The Ti_{Al}–Ca_{Al} complex in wurtzite aluminium nitride (charge -1, spin 1/2, about Cs symmetry, nucleus: Al with 4 N at 1.84 to 1.90 Å, 3.16 Å from the atom with the most spin, mean of 2 alike) was studied in PBEsol on HSE06 geometries, where its quadrupole coupling eQVzz/h of ²⁷Al equals -2.85 MHz and its net spin on the atom (in its Voronoi cell) equals 0.003 electrons.
The O_{i}–Y_{Al} complex in α-aluminium oxide in R-3c, rhombohedral (charge +1, spin 1/2, about C1 symmetry, nucleus: Al with 6 O at 1.77 to 1.96 Å, 1.79 Å from the atom with the most spin) was studied in r²SCAN on HSE06 geometries, where its quadrupole coupling eQVzz/h of ²⁷Al equals -9.65 MHz and its net spin on the atom (in its Voronoi cell) equals -0.004 electrons.